{"formula": "ordered Mg0.5Hg0.5Te", "sg": "No. 115", "case": "under biaxial strain of +1% in the (001) plane", "xc": "vdW-DF-cx", "volume [Å³/atom]": 34.6}
{"formula": "NiAg2In", "sg": "I4/mmm", "case": "on the lattice of AuAg2In", "xc": "DFT (PBEsol)", "remark": "without LO-TO splitting", "maximum zone-center phonon frequency (no LO-TO splitting) [cm^-1]": 138}
{"formula": "ErPtSb", "sg": "No. 216", "xc": "DFT (PBEsol)", "formation energy per atom [eV atom⁻¹]": -1.13}
{"formula": "LaCuZnGe2", "sg": "No. 119", "xc": "DFT (PBEsol)", "electronic DOS in a window of about ±0.2 eV centered on the Fermi energy [states/eV per atom]": 0.427, "direction-averaged Drude plasma frequency [eV]": 3.995, "free-carrier plasma energy in the ab plane [eV]": 3.763, "intraband plasma frequency ωp (E ∥ c) [eV]": 4.424, "(ρλ)_avg over directions [10⁻¹⁶ Ω m²]": 17.57, "resistivity–mean free path product in the basal plane [10⁻¹⁶ Ω m²]": 19.64}